{"compound": "MnCuZn6", "space_group": "P4/mmm, no. 123", "system": "(001) plane strained biaxially by +2%", "method": "mTASK", "net spin moment [μB/atom]": 0.5}
{"compound": "Ti2N2O", "space_group": "I4/mmm", "method": "v2-sregTM", "remark": "doubtful", "effective mass of electrons [m0]": 0.30}
{"compound": "silicon diselenide (SiSe2)", "space_group": "Ibam, no. 72", "expt.": "SiSe2 (phase not stated): band gap = 2.4 eV", "method": "HSE06+D3", "calculated energy band gap [eV]": 2.9}
{"compound": "SrNiAuCd", "space_group": "R3m, no. 160", "system": "(11-20) plane strained biaxially by +3%", "method": "LDA", "calculated energy band gap [eV]": 0.0}